DFT (r2SCAN) gives AtH₄N [Imm2] a unit cell dimension a of 5.391 Å, a b-axis lattice constant of 7.427 Å, a crystal density of 3.659 g/cc, an avg. NN distance r_NN of 1.298 Å, a shortest center-to-vertex distance in the At coordination polyhedron of 2.651 Å and a distance from astatine to the furthest atom in its first coordination sphere of 2.909 Å.
PET-OMat-S (machine-learned potential) gives InB3PSb3 [Pmm2] a ΔE_f of 0.3 eV atom⁻¹.
DFT (PBEsol) gives GeHf₃O₈ [I4̄2m] a volume of 11 Å³ per atom.
DFT (r2SCAN) gives Al₆AsP₅ [C222] (+0.8% axial strain in the [010] direction) (remark: without LO-TO splitting) a highest-frequency Γ mode without LO–TO splitting of 455 1/cm.
DFT (r2SCAN) gives half-Heusler HfPtGe [F-43m] (+3.6% uniaxial strain along [001], other dimensions held) a lowest optical phonon frequency at Γ (imaginary shown as negative) of 152.9 1/cm.
DFT (PBEsol) predicts that Ru2SiP [P4/mmm] has a ρ(300 K) of 20 micro-ohm cm.
AM05 gives SrMgAgSn2 [I-4m2] an elastic modulus C33 of 96.77 GPa, an elastic modulus C44 of 29.61 GPa, a ν_H of 0.276, a polycrystalline longitudinal sound velocity of 3.857 km/s, a polycrystalline shear wave velocity of 2.144 km/s and a θ_D from the mean sound velocity of 240.1 K.
DFT (PBEsol) predicts that Al3As2Sb [I-4m2] (+1.5% biaxial strain in the (110) plane) (remark: without LO-TO splitting) has a highest-frequency Γ mode without LO–TO splitting of 362 1/cm.
DFT (LDA) gives AlB₈Ta₃ [P6/mmm] a ΔE_f of -0.6 eV atom⁻¹.
DFT (r2SCAN) gives SnV [P2₁3] a calculated bandgap energy of 0.0 eV.
When BN (R3m) is measured, a = 2.504, c = 10.01 Å (r-BN) and the density is 2.25 g/cm³ (rhombohedral). r²SCAN+rVV10 predicts that r-BN [R3m] has a unit cell dimension a of 2.502 Å, a c-axis lattice parameter of 9.680 Å, a crystal density of 2.356 g/cc, an avg. NN distance r_NN of 1.445 Å, a shortest center-to-vertex distance in the N coordination polyhedron of 1.445 Å and a distance from nitrogen to the furthest atom in its first coordination sphere of 1.445 Å.
DFT (r2SCAN) gives AuPSr₂ [R3̄m] a conduction-band effective mass of 0.27 m_e.